Crystal & Symmetry & Theory & Remark & Pugh ratio (K/G) & Speed of sound (longitudinal) [km s⁻¹] & Transverse elastic wave velocity vt [km s⁻¹] & Average elastic wave velocity vm [km s⁻¹] & Debye temperature [K] & Glass limit of κ_lat [W m-1 K-1] \\
\hline
Sr₃InGa₃ & C2/m, no. 12 & r2SCAN & metallic, and in good metals electrons carry most of the heat & 1.58 & 3.76 & 2.20 & 2.44 & 236 & 0.48 \\